Calculated properties

- ordered CdS0.75Te0.25 in P3m1, No. 156, under biaxial strain of -2.4% in the (0001) plane: LDA energy relative to the unstrained cell 9.360 meV/atom, mean in-plane stress, positive in tension -2.411 GPa
- TaW3Mo2 in Amm2, No. 38, +2.25% shear deformation between [100] and [001]: PET-OMat-S (machine-learned potential) energy relative to the unstrained cell 2.560 meV/atom, shear stress 2.259 GPa
- LaBiAl2O6 in R32, No. 155, under biaxial strain of +1% in the (0001) plane: GGA-PBEsol energy relative to the unstrained cell 2.715 meV/atom, mean in-plane stress, positive in tension 4.195 GPa
- Fe3NiB4 in Pmn21, +2.25% biaxial strain in the (100) plane: SevenNet-0 (machine-learned potential) energy relative to the unstrained cell 4.997 meV/atom, mean in-plane stress, positive in tension 4.332 GPa
- TaNbCN in P-6, -1% uniaxial strain along [0001]: PET-OMat-S (machine-learned potential) energy relative to the unstrained cell 2.235 meV/atom, uniaxial stress, positive in tension -5.753 GPa
- ordered BaZr0.5Ti0.5O3 in P4/mmm, No. 123, under biaxial strain of -2.4% in the (110) plane: rigid-ion Morse (force field) energy relative to the unstrained cell 16.18 meV/atom, mean in-plane stress, positive in tension -8.255 GPa
- ordered Cd0.5Zn0.5O in P3m1, No. 156, under biaxial strain of +2.25% in the (0001) plane: PET-OMat-S (machine-learned potential) energy relative to the unstrained cell 6.377 meV/atom, mean in-plane stress, positive in tension 2.993 GPa
- Hf2TiVO8 in Cm, No. 8, under biaxial strain of +3.6% in the (001) plane, other dimensions fixed: MACE-MPA-0+D3(BJ) (machine-learned potential) energy relative to the unstrained cell 28.15 meV/atom, mean in-plane stress, positive in tension 8.151 GPa
- Sc2ZrAs2Se2 in Pmmm, No. 47, under biaxial strain of +2% in the (001) plane, other dimensions fixed: PET-OMAD-S (machine-learned potential) energy relative to the unstrained cell 11.90 meV/atom, mean in-plane stress, positive in tension 4.166 GPa
- Pb5STe4 in I4/mmm, +2% biaxial strain in the (001) plane, other dimensions held: MACE-MPA-0 (machine-learned potential) energy relative to the unstrained cell 8.048 meV/atom, mean in-plane stress, positive in tension 1.799 GPa
- B1 CaTe, ε_[001] = -2%, uniaxial: r²SCAN energy relative to the unstrained cell 3.912 meV/atom, uniaxial stress, positive in tension -1.961 GPa
- In3GaSe4, sheet, +1% biaxial strain in its plane: GGA-PBEsol energy relative to the unstrained cell 1.408 meV/atom, mean in-plane stress, positive in tension 0.713 N/m
- ordered Hf0.5Zr0.5ReSi in Amm2, No. 38, -2.25% strain along the [100] axis, no transverse cell relaxation: PET-OMAD-S (machine-learned potential) energy relative to the unstrained cell 8.155 meV/atom, uniaxial stress, positive in tension -7.608 GPa
- K4SbTaO6 in P3, No. 143, ε_[0001] = -4.5%, uniaxial: r²SCAN energy relative to the unstrained cell 15.94 meV/atom, uniaxial stress, positive in tension -6.975 GPa
- 3C-SiC in F-43m, +2% biaxial strain in the (001) plane: GGA-PBE energy relative to the unstrained cell 10.07 meV/atom, mean in-plane stress, positive in tension 7.957 GPa
- ordered PdGe0.5Si0.5 in P21/m, No. 11, +4.5% shear deformation between [001] and [100]: MACE-MPA-0 (machine-learned potential) energy relative to the unstrained cell 7.646 meV/atom, shear stress 3.488 GPa